Computed values

Q: What does DFT (r2SCAN) give for Ba-doped tetragonal (P42/nmc) ZrO2 with Ba on 6.25% of cation sites and compensating vacancies on 3.12% of O sites (film constrained in plane to the (001) net of the polar phase, biaxially strained by -2%, own lowest-energy orientation, alloy modeled by one Zr30Ba2O62 SQS) (remark: not checked against measurements; the tetragonal cell is distorted, and is tetragonal only on average)?
A: The orientationally averaged ε∞ is 4.95.

Task: estimate the DFT (r2SCAN) result for HfO2 in the tetragonal P42/nmc phase with 12.5% titanium substitution on the cation sublattice (film constrained in plane to the (111) net of the polar phase, biaxially strained by 0%, own lowest-energy orientation, alloy modeled by one Hf28Ti4O64 SQS) (remark: not checked against measurements; the tetragonal cell is distorted, and is tetragonal only on average).
Answer: orientationally averaged ε∞ 4.85

Q: What does DFT (PBEsol) give for orthorhombic Pca2_1 HfO2 with Al and Sc on 6.25% and 6.25% of the cation sites and compensating V_O on 3.12% of the O sites (fully relaxed Hf28Al2Sc2O62 supercell, one special quasi-random structure) (remark: not checked against measurements)?
A: The orientationally averaged ε∞ is 4.98.

Q: What does DFT (PBEsol) give for tetragonal (P42/nmc) HfO2 (clamped to the polar phase's (101) plane at +1% biaxial strain, in its own lowest orientation) (remark: not checked against measurements)?
A: The orientationally averaged ε∞ is 5.17.